{"compound": "trigonal Co2AsBr", "space_group": "P3m1, trigonal", "system": "P = 4 GPa", "method": "r²SCAN", "net magnetization [μB per atom]": 0.30}
{"compound": "NiCO3", "space_group": "R-3c", "system": "spins alternating (10-10) planes", "method": "r²SCAN", "net magnetization [μB per atom]": 0.00}
{"compound": "VO2", "space_group": "P42/mnm", "system": "on the lattice of SnO2", "method": "r²SCAN", "net magnetization [μB per atom]": 0.33}
{"compound": "tetragonal Pb2CoZnS4", "space_group": "P4/mmm, tetragonal", "system": "P = 1 GPa", "method": "PBEsol", "net magnetization [μB per atom]": 0.21}
{"compound": "trigonal VNbS2Se2", "space_group": "P3m1, trigonal", "system": "in the unit cell of MoNbS2Se2", "method": "PBE", "net magnetization [μB per atom]": 0.15}
{"compound": "TiFeO3", "space_group": "R3c", "method": "PBEsol", "net magnetization [μB per atom]": 0.00}
{"compound": "cubic LaCoO3", "space_group": "Pm-3m", "system": "at 7.5 GPa", "measured": "LaCoO3 (phase not stated): saturation moment per atom = 0.12 μB (10 K, tensile-strained epitaxial film on LSAT(110), magnetization curve)", "method": "r2SCAN+rVV10", "remark": "doubtful", "net magnetization [μB per atom]": 0.31}
{"compound": "L12 MnPt3", "space_group": "Pm-3m", "measured": "saturation moment per atom = 1.01 μB (Cu3Au type, 0 K, ordered state)", "method": "r²SCAN", "net magnetization [μB per atom]": 1.16}